Calculated properties

- low-density amorphous InGaZnO4 (5.53 g/cm³), O atom (bonded to 1 In and 3 Zn; 2.37 Å from the defect) at an O vacancy holding one H (charge -1; as H on metal; the missing O was bonded to 1 In, 1 Ga and 2 Zn; nearest metals Zn at 1.9 Å, Ga at 1.9 Å, In at 2.3 Å, Zn at 2.4 Å and Ga at 3.5 Å): r2SCAN (remark: such values missed their lab check; a learned potential made the glass; it may ionize in a larger cell; metals trap two of the electrons, and in HSE06 such forms are almost never as stable as charge +1; the sign means little, as η is near 1) quadrupole coupling C_Q of ¹⁷O 0.71 MHz, field-gradient asymmetry η 0.90
- amorphous In-Ga-Zn oxide (In:Ga:Zn = 3:2:1), O atom (neighbours In at 2.16 Å (which has 5 O), In at 2.17 Å (6 O), In at 2.28 Å (4 O), In at 2.59 Å (5 O); 3.4 Å from the defect) at an O vacancy (charge 0; the missing O was bonded to 2 In and 2 Ga; nearest metals In at 2.1 Å, In at 2.1 Å, Ga at 2.1 Å, Ga at 2.4 Å and In at 3.5 Å): HSE06 on r2SCAN geometries (remark: such values missed their lab check; a learned potential made the glass) quadrupole coupling C_Q of ¹⁷O 4.05 MHz, field-gradient asymmetry η 0.33